Computed values

| Compound | Case | Method | Remark | Result |
|---|---|---|---|---|
| wurtzite AlN with Ca on 12.5% of the cation sites and Hf on 12.5% of the cation sites | stress-free, one quasi-random Al36Ca6Hf6N48 cell, lowest unconstrained path found for polarization reversal in 48 formula units | DFT-PBEsol | not checked against measurements | ferroelectric switching barrier 57.5 meV per formula unit |
| bare W(110) | WCl5 adsorbed on a full inhibitor layer of (dimethylamino)trimethylsilane (bound by SiMe3(NMe2) → SiC5H14N* + ½ H2; 2.0 per nm²), 1.48 nm² cell | r²SCAN+rVV10 | not checked against measurements; the inhibitors move aside, over an unknown barrier | ΔE_ads for the molecularly adsorbed state (negative = stable) -5.09 eV |